First-principles data

Formula  Symmetry  Functional  Result
BaCuSe$_2$O$_6$  P2$_1$/c  r2SCAN+U  E_above_hull 0.0 meV/atom; calculated density 4.82 g cm⁻³
InNiLa$_2$O$_6$  P2$_1$/c  r2SCAN+U  occupation n_5d per La atom 1.1; band center ε_5d − E$_{VBM}$ of occupied La states -2.93 eV; occupation n_4f per La atom 0.2; band center ε_4f − E$_{VBM}$ of occupied La states -2.11 eV; occupation n_3d per Ni atom 8.0; band center ε_3d − E$_{VBM}$ of occupied Ni states -3.55 eV
Mn$_2$Sr$_2$O$_4$Se  Pnma  r2SCAN  max. atomic-sphere spin moment m$_s$ 3.09 μ_B; energy of the lowest competing magnetic order relative to the lowest altermagnetic order -40 meV per magnetic atom
Mn$_3$GeC  I4/mcm  r2SCAN  shear modulus G 92.3 GPa; E-modulus 228 GPa; Poisson's ratio ν 0.23; calculated density 7.12 g cm⁻³; bulk modulus (K) 142 GPa; universal elastic anisotropy index 0.66